In the lab, K3NaSe8Sn3 (tetragonal) shows a band gap of 2.2 eV. CAM-B3LYP predicts that K3NaSe8Sn3 (#125) (on the r2SCAN+rVV10 structure) has a theoretical VBM–CBM gap of 4.98 eV.